PBE predicts that a (110)-oriented surface of ZrHfCN (P4/mmm) (6.9 Å thick film) has a work function Φ of 2.90 eV. LDA predicts that the point defect Sb$_{\mathrm{S}}$ in a sheet of MoS$_2$ (molybdenum sulfide) (7.14% Sb substitution) (remark: doubtful) has a work function Φ of 5.66 eV. rev-vdW-DF2 predicts that a two-dimensional crystal of GaAlO$_3$ (gallium aluminum oxide) (R3m) (2 monolayers) (remark: doubtful) has a work function Φ of 8.57 eV. PBEsol predicts that a (010)-oriented surface of CoAgAs$_4$ (cobalt silver arsenide) (P2$_1$/c) (12.0 Å thick film) has a work function Φ of 4.75 eV. PBE gives a (110)-oriented surface of β-Sn (12.6 Å thick film) a work function Φ of 4.35 eV. As measured, Sn (I41/amd) has a work function of 4.3 eV (clean surface). PBEsol predicts that a (110)-oriented surface of ZrTaC$_2$ (zirconium tantalum carbide) (P4/mmm) (9.1 Å thick film) has a work function Φ of 3.59 eV. PBE predicts that the neutral point defect V$_{\mathrm{Te}}$ in a sheet of Sc$_2$Se$_2$Te (supercell of 35 atoms) (remark: doubtful) has a work function Φ of 5.01 eV. PBEsol predicts that a (10-10)-oriented surface of Fe2P-type Pt$_2$Ge (11.8 Å thick film) has a work function Φ of 5.18 eV.